Simulation summary

hydroxylated m-HfO$_{2}$(001) slab with 7.6 bridge-bonded OH per nm² of surface, Cl atom (in ClHf; bonded to Hf) of the adsorbed product of the step O-H* + (O)2HfCl2* → (O)3HfCl* + HCl (earlier: HfCl4 binds at O-H and loses Cl as HCl, then the grafted group loses Cl as HCl to another O-H), surface concentration Γ = 0.95 nm⁻² by r2SCAN on r2SCAN+rVV10 geometries (remark: the product may have lower forms) => Bader charge of Cl (ground state) -0.67 e, Bader charge of Cl (with the core hole, counting its charge) 0.10 e, adsorbate's gain of Bader electrons with the core hole (which overstates the charge transfer) 0.27
bare Rh(111) surface, Cl atom (in Cl3W; bonded to W) of the adsorbed product of the step WCl4* → WCl3* + Cl* (earlier: WCl5 dissociates at its bond to Cl), surface concentration Γ = 1.01 nm⁻² by r2SCAN on r2SCAN+rVV10 geometries (remark: the product may have lower forms) => Bader charge of Cl (ground state) -0.52 e, Bader charge of Cl (with the core hole, counting its charge) 0.02 e, adsorbate's gain of Bader electrons with the core hole (which overstates the charge transfer) 0.89
bare Au(111), Cl atom (in ClMoO2; bonded to Mo) of the adsorbed product of the step MoO2Cl2 → MoO2Cl* + Cl*, coverage 0.86 per nm² by r2SCAN on r2SCAN+rVV10 geometries (remark: the real surface's full reconstruction is left out; the product may have lower forms) => Bader charge of Cl (ground state) -0.48 e, Bader charge of Cl (with the core hole, counting its charge) 0.06 e, adsorbate's gain of Bader electrons with the core hole (which overstates the charge transfer) 0.72
bare β-Si3N4(0001), Cl atom (bonded to Cl) of intact adsorbed Cl2, coverage 0.67 per nm² by r2SCAN on r2SCAN+rVV10 geometries (remark: the surface is metastable, as it has a lower form; at best metastable, as a reacted form is lower; less sure, as electrons probably drifted into a level that the hole pulls down) => Bader charge of Cl (with the core hole, counting its charge) 0.25 e, adsorbate's gain of Bader electrons with the core hole (which overstates the charge transfer) 0.55